First-principles data

amorphous oxide with a metal composition of In:Ga:Zn = 1:2:1, O atom (bonded to 1 In and 2 Ga at 1.82 to 2.10 Å), pristine structure from quench run 6; LAK on r²SCAN geometries (remark: such values missed their lab check; a learned potential made the glass); C_Q (e²qQ/h) of ¹⁷O: 5.21 MHz
monoclinic ZrO₂, Ni_Zr, charge -2, spin 1, about C1 symmetry, nucleus: Zr with 7 O at 1.97 to 2.33 Å, 3.8 Å from the atom with the most spin; r²SCAN on HSE06 geometries (remark: hardly checked against measurements for such a metal; the isotropic part lacks core polarization; in a test radical the isotropic part was over 25% off the all-electron value); ⁹¹Zr dipolar hyperfine term T (A∥ = a_iso + 2T): -0.49 MHz
Rh (Fm-3m), randomly placed I atoms on Rh sites, 5.8 per 100 lattice sites; r²SCAN on PBEsol geometries; approximate percentage of the projected density of states at EF on Rh atoms: 99 %; approximate percentage of the projected density of states at EF on I atoms: 1 %
N monomer on Ru(101̄0); r²SCAN+rVV10 (remark: not checked against measurements; the slab's magnetism may be an artefact); adatom adsorption energy E_ads (gas-phase atom as zero, negative if bound): -5.566 eV
amorphous oxide with a metal composition of In:Ga:Zn = 2:3:1, O atom (bonded to 1 In and 2 Ga; 3.67 Å from the defect) at an O vacancy (charge 0; the missing O was bonded to 2 In and 2 Ga; nearest metals In at 1.9 Å, Ga at 1.9 Å, Ga at 2.4 Å, In at 2.4 Å and In at 3.6 Å); DFT (r2SCAN) (remark: not checked against measurements; a learned potential made the glass; with the core hole its sign may differ); ΔEB(O 1s, initial state) with respect to the pristine-film O average: 0.16 eV; initial-state O 1s core-level binding energy shift relative to the same atom in the defect-free structure: -0.02 eV
HfZrO₄ (Pc), nearest-neighbor Sc_Hf–W_Hf pair, polar orthorhombic phase, Hf and Zr in alternate (001) planes, charge 0, spin 1/2, about C1 symmetry, nucleus: Hf with 7 O at 2.03 to 2.26 Å, 3.8 Å from the atom with the most spin; hybrid DFT (HSE06) (remark: hardly checked against measurements for such a metal; the isotropic part lacks core polarization); ¹⁷⁷Hf HFC principal value Aii (lowest in magnitude): 2.57 MHz; intermediate-magnitude principal value of the ¹⁷⁷Hf hyperfine tensor: 2.70 MHz; largest-magnitude principal value of the ¹⁷⁷Hf hyperfine tensor: 3.54 MHz
cubic BAs, V_As, spin-polarized, total moment 1 μB at charge state 0 and 0 μB at charge state -1; HISS (remark: the same atoms are lower as another defect; the spin is unsure; may be a broken-symmetry spin state); ΔQ (0/-1): 0.83 amu^½ Å; max. atomic displacement, 0/-1: 0.08 Å
added Mn atom in a-Si₃N₄, q = +2, ensemble mean over amorphous models, lowest-energy site in each; DFT (r2SCAN) (remark: a learned potential made the glass; the guest binds to a flaw of the glass in some cells); net atomic charge of Mn from Bader analysis: 1.38 e; total magnetic moment: 5 μB
amorphous GaZnO_x (Ga/Zn = 1/2), Zn atom (neighbours O at 1.95, 1.95 and 2.05 Å; H at 1.75 Å; nearest metal Zn at 2.86 Å; 1.75 Å from the defect) at interstitial H (charge -1; as H on metal; nearest metals Zn at 1.7 Å, Zn at 1.8 Å, Zn at 1.9 Å, Zn at 2.6 Å and Zn at 3.3 Å); LAK ΔSCF on r²SCAN geometries (remark: not checked against measurements; a learned potential made the glass; usually not the lowest form at this charge; without the cell's charged background, about 0.2 eV higher per unit of positive charge); Zn 2p core-level shift (CLS) from the mean Zn binding energy in the pristine film: 0.38 eV
amorphous InGaO_x (In/Ga = 1/5), Ga atom (bonded to 4 O; 3.77 Å from the defect) at an O vacancy (charge +2; the missing O was bonded to 3 Ga; nearest metals Ga at 1.7 Å, Ga at 2.1 Å, Ga at 2.2 Å, Ga at 2.5 Å and Ga at 3.3 Å); LAK on r²SCAN geometries (remark: such values missed their lab check; a learned potential made the glass); ⁷¹Ga quadrupolar coupling constant C_Q: -12.3 MHz
Ge_i in a-Si:H ([H] = 10 at.%), q = 0 e, averaged over the simulation cells; DFT (r2SCAN) (remark: a learned potential made the glass); N↑ − N↓ in the initial state of migration: 0.0 μB; first-neighbor distance of Ge at the starting point of the migration path: 2.07 Å; deformation energy of the glass, initial site of the hop: 3.01 eV
rhombohedral YOF (R3̄m), Re_Y; DD-RSH-CAM (remark: the carriers may be the host's own; a charge may not be stable); most positive stable charge: 4 e; minimum stable charge q_min: -4 e
pristine Cu(111), C atom (in CH3; bonded to 3 H, and to 3 Cu of the surface) of the adsorbed product of the step AlMe2(OiPr) → AlMe(OiPr)* + Me*, 1.14 nm⁻² coverage; PBEsol ΔSCF on r²SCAN+rVV10 geometries (remark: its lab check passed, but had no case like this; the product may have lower forms); BE(C 1s) relative to the Fermi edge with single-line experimental calibration: 283.81 eV
amorphous SiO₂ surface with OH at an areal density of 4.1 nm⁻², surface Si atom (bonded to 3 O, and to N of the adsorbate; 1.7 Å below the adsorbate-free surface's top heavy atom) beside adsorbed atomic N, 0.69 nm⁻² coverage; r²SCAN+rVV10 (remark: one small patch, and a learned potential made the glass; the surface is metastable, as it has a lower form; a bond of the surface opens); shortest Si–O bond length: 1.61 Å; longest Si-O bond distance: 1.63 Å; bond length between surface Si and adsorbate N: 1.76 Å
Ge, nearest-neighbor Bi_Ge–S_Ge pair, spin-polarized, total moment 1 μB at charge state 0 and 0 μB at charge state -1; DD-r²SCAN (remark: it has rearranged away from the named sites; one charge is never the lowest (negative U); such values missed their lab check); vertical electron photoionization energy of the defect in charge state -1: 0.36 eV; vertical PL energy, valence band hole captured by the defect at q = -1: 0.34 eV
alpha-quartz GeO2 (P3121), B on Ge's site, net spin 2 μB at charge +1 and 1 μB at charge 0, in a metastable form at charge 0; hybrid DFT (HSE06) (remark: the same atoms are lower as another defect; the carrier changes its orbital on the way; from an extrapolated curve; such barriers missed their lab check, and real ones can be far lower); classical thermal barrier for hole capture from the 1D configuration-coordinate model, starting charge state 0: 0.06 eV